a pair of neutral Kr and Zr atoms in vacuum (lowest state found, referenced to the free atoms) was studied in scalar-relativistic LDA (remark: not checked against measurements), where its interaction energy at a separation of 2.2 Å equals 1.319 eV, its interaction energy at a separation of 2.4 Å equals 0.346 eV, its interaction energy at a separation of 2.6 Å equals -0.026 eV, its interaction energy at a separation of 2.8 Å equals -0.151 eV and its interaction energy at a separation of 3 Å equals -0.162 eV.
a pair of neutral H and Hf atoms in vacuum (lowest state found, referenced to the free atoms) was studied in scalar-relativistic CCSD(T) (remark: not checked against measurements; lacks spin-orbit coupling, which matters here), where its interaction energy at a separation of 0.45 Å equals 170.5 eV, its interaction energy at a separation of 0.5 Å equals 125.6 eV, its interaction energy at a separation of 0.6 Å equals 70.52 eV, its interaction energy at a separation of 0.7 Å equals 41.11 eV, its interaction energy at a separation of 0.8 Å equals 24.56 eV and its interaction energy at a separation of 0.9 Å equals 14.70 eV.
Within scalar-relativistic PBE0, a pair of neutral S and Rh atoms in vacuum (lowest state found, referenced to the free atoms) (remark: not checked against measurements) is found to have an interaction energy at a separation of 1.2 Å of 35.11 eV, an interaction energy at a separation of 1.3 Å of 20.28 eV, an interaction energy at a separation of 1.4 Å of 10.92 eV, an interaction energy at a separation of 1.5 Å of 4.936 eV, an interaction energy at a separation of 1.6 Å of 1.127 eV and an interaction energy at a separation of 1.8 Å of -2.608 eV.
a pair of neutral Zr and Pb atoms in vacuum (lowest state found, referenced to the free atoms) was studied in scalar-relativistic Hartree-Fock (remark: not checked against measurements), where its interaction energy at a separation of 0.8 Å equals 747.8 eV, its interaction energy at a separation of 0.9 Å equals 461.3 eV and its interaction energy at a separation of 1 Å equals 294.1 eV.